{"compound": "GaSb (gallium(III) antimonide)", "system": "H_Sb defect, charge state 0, optimized geometry with off-center H, similar to an interstitial-vacancy complex", "method": "r2SCAN meta-GGA", "distance from H to Ga (the nearest Ga among the neighbors of H and of its starting site) [Å]": 1.57, "distance from H to Ga (the 2nd to 3rd nearest Ga among the neighbors of H and of its starting site) [Å]": 2.88, "distance from H to Sb (the 2 nearest Sb among the neighbors of H and of its starting site) [Å]": 3.47, "distance from H to Ga (the 4th nearest Ga among the neighbors of H and of its starting site) [Å]": 3.50}